{"formula": "rock-salt ErBi", "case": "(100) slab", "xc": "r2SCAN+rVV10", "E_surf [J/m^2]": 0.7}
{"formula": "Ti4CO5", "sg": "C2/m, No. 12", "case": "(100) slab", "xc": "DFT-r2SCAN", "E_vac − EF [eV]": 3.4}